First-principles data

At the r2SCAN (on a learned potential's structures, which DFT didn't relax again where its forces were small, with any size correction from that potential's own relaxations) level, tetragonal GaOF (space group P4$_{1}$2$_{1}$2) (ion: Cu, by: interstitial, directions: 1) shows a migration energy E$_{m}$ of Cu_i along the easiest route of 0.069 eV. At the r2SCAN+rVV10 level, a (061)-oriented orthorhombic Ca$_{2}$Au$_{2}$Bi surface (space group Cmmm) shows an electron work function of 3.57 eV. At the r2SCAN level, the (114) surface of BaPd2As2 (space group I4/mmm) shows a surface energy σ of 0.73 J/m². At the r2SCAN level, tetragonal Sc$_{4}$ZrN$_{4}$ (space group I4/m) shows a Wulff shape elongation of 1, a flatness of the equilibrium crystal shape of 1.07, a percentage area of the main crystallographic form in the equilibrium habit of 64 %, an average surface energy of the equilibrium crystal shape of 1.464 J/m², an E$_{form}$ (5 nm NP) of -1.721 eV atom⁻¹ and a sphericity of the equilibrium crystal shape of 0.82.